Calculations on sulfur at the carbon position (S_C) in CV2 (No. 164) (1 out of 9) with r2SCAN yield a lattice constant a of 2.918 angstrom, a cell parameter along the c axis of 4.514 angstrom, an average distance from the impurity site to the 6 nearest atoms of 2.170 angstrom and a volume change per atom of 3.184 %.